Compound; System; Functional; Largest force drawing SiBr back toward the surface [eV/Å]; SiBr displacement along the outward normal at peak force [angstrom]; Outgoing polar angle θ_out of SiBr at the point of escape [°]; in-plane centre-of-mass kinetic energy of the SiBr group as it comes free [eV]; Rovibrational kinetic energy of SiBr as it clears the surface [eV]; Ek(slab) when the SiBr gets clear of the surface [eV]
silicon (100) (clean p(2×2) asymmetric-dimer starting surface, HBr uptake 1.7 nm⁻²); recoil ejection of SiBr from the surface, 18.89 eV of recoil energy imparted along the outward normal to the entire SiBr moiety, attached via 3 Si–Si bonds with its Si lying 2.08 Å beneath the topmost atom, 1.18 nm² simulation cell, 0 K, single run; r²SCAN molecular dynamics; 4.48; 1.12; 8; 0.16; 0.03; 0.71